{"formula": "CoRhSb4", "sg": "Pc", "xc": "r2SCAN meta-GGA", "Rh–neighbour distance averaged over the 6 closest atoms [Å]": 2.629, "Co–neighbour distance averaged over the 6 closest atoms [Å]": 2.572}
{"formula": "CuAuO2", "sg": "P6_3/mmc", "case": "N_O defect, 1 in 16", "xc": "HISS", "total spin moment m_s of the cell [μ_B]": 14.54, "maximum site-projected spin moment [μ_B]": 1.068}
{"formula": "Cs2BaCd2O4", "sg": "C2/m", "case": "(010)-oriented surface, 7.9 Å film", "xc": "SCAN+rVV10", "remark": "doubtful: it includes the strain energy of another functional's geometry", "γ_surf [J/m2]": 0.57}
{"formula": "TiAu9", "sg": "C2/m", "case": "neutral V_Au defect (site 1 of 5), 30-atom cell", "xc": "r2SCAN meta-GGA", "density of states within about 0.4 eV of the Fermi energy [states/eV per atom]": 0.447}
{"formula": "YIrPtSi2", "sg": "P4/nmm", "case": "(100)-oriented surface, 4.1 Å film", "xc": "optB88-vdW", "E_vac − E_F [eV]": 4.63}
{"formula": "AuAl8", "sg": "I4/mmm", "case": "(001)-oriented surface, 6.0 Å film", "xc": "MGGAC", "theoretical VBM–CBM gap [eV]": 0.00}
{"formula": "Mg7Au", "sg": "Fm-3m", "case": "neutral O_i defect, 64-atom cell, Au-rich", "xc": "r2SCAN meta-GGA", "remark": "doubtful", "defect formation enthalpy ΔH_f [eV]": -4.95}
{"formula": "Cr2MoCo5", "sg": "Cmmm", "xc": "RPA@PBEsol", "remark": "doubtful: it includes the strain energy of another functional's geometry", "mixing enthalpy with respect to Cmmm Cr3Co5 and Cmmm Mo3Co5 [meV per atom]": 3.791}
{"formula": "Y2HfGa2", "case": "(100)-oriented film, about 14 Å thick (on the ordered crystal's own axes), with In for the outermost Ga", "xc": "GGA-PBEsol", "avg. NN distance r_NN [Å]": 2.815, "height difference Δz between the highest and lowest atoms [Å]": 13.39, "nearest-neighbor distance between a substituted site and the rest of the film [Å]": 2.843}
{"formula": "ordered V3Sn0.5Ge0.5", "sg": "Pm-3", "case": "Sb_Sn defect, 1 in 4", "xc": "MACE-MPA-0 (machine-learned potential)", "substitutional energy [eV]": -0.28}
{"formula": "MgScNi", "sg": "P31m", "case": "Cu substituting for Ni (9-fold site), 1 in 9", "xc": "r2SCAN meta-GGA", "a-axis length [Å]": 6.994, "cell parameter along the c axis [Å]": 3.749, "mean distance between the dopant and its 9 nearest neighbours [Å]": 2.822, "atomic volume change ΔΩ/Ω_0 [%]": 0.772}
{"formula": "WCoGe", "sg": "P-62m", "case": "(10-10)-oriented surface, 15.6 Å film", "xc": "HSE12s", "remark": "doubtful: it includes the strain energy of another functional's geometry", "γ_surf [J/m2]": 1.65}
{"formula": "SrLaIr", "sg": "P3m1", "case": "neutral La interstitial, 27-atom cell", "xc": "GAM", "density of states within about 0.4 eV of the Fermi energy [states/eV per atom]": 0.749}
{"formula": "AuZnGe", "sg": "F-43m", "xc": "optB88-vdW", "remark": "doubtful: it includes the strain energy of another functional's geometry", "formation energy [eV/atom]": 0.02}
{"formula": "Ca8Mg2Rh", "sg": "C2/m", "case": "(001) surface, 13.4 Å film", "xc": "HSE06 hybrid DFT", "remark": "doubtful: it includes the strain energy of another functional's geometry", "γ_surf [J/m2]": 0.50}
{"formula": "Ti5V3O16", "sg": "P1", "xc": "GGA-PBEsol", "net magnetic moment μ [Bohr magnetons per atom]": 0.12}
{"formula": "SiGeC4N8", "sg": "P-43m", "xc": "MACE-MPA-0 (machine-learned potential)", "highest Gamma-point phonon wavenumber of the calculated cell [cm⁻¹]": 2315}
{"formula": "CsLiCdTe2", "sg": "I-4m2", "xc": "GGA-PBEsol", "wavenumber of the lowest-lying optical phonon at the Brillouin zone centre (negative if imaginary) [cm⁻¹]": 48.48}
{"formula": "Hf5Ti2C3N4", "sg": "R3m", "case": "Zr_Hf defect (site 5 of 5), 6.67% Zr", "xc": "GGA-PBEsol", "density of states within about 0.4 eV of the Fermi energy [states/eV per atom]": 0.254}
{"formula": "CoCu3Al6", "sg": "P3m1", "case": "(11-20)-oriented surface, 6.1 Å film", "xc": "HSE06 hybrid DFT", "remark": "doubtful: it includes the strain energy of another functional's geometry", "γ_surf [J/m2]": 1.45}
{"formula": "Zr6MoAg", "sg": "C2/m", "case": "(100) surface, 7.0 Å film", "xc": "r²SCAN+SOC", "theoretical VBM–CBM gap [eV]": 0.00}
{"formula": "SrLa5In4", "sg": "P4/mmm", "case": "(110)-oriented surface, 5.5 Å film", "xc": "r²SCAN+D3(BJ)-ATM+SOC", "density of states within about 0.2 eV of the Fermi energy [states/eV per atom]": 0.960}
{"formula": "Mg4AlNbO8", "sg": "F-43m", "case": "neutral Nb vacancy, 56-atom cell", "xc": "RS-DDH", "theoretical energy separation between the highest filled and lowest empty states [eV]": 0.000, "total spin moment m_s of the cell [μ_B]": 5, "maximum site-projected spin moment [μ_B]": 0.839}
{"formula": "ordered InP0.25As0.75", "sg": "R-3m", "case": "(11-20)-oriented surface, 9.9 Å film", "xc": "GGA-PBEsol", "density of states within about 0.2 eV of the Fermi energy [states/eV per atom]": 0.432}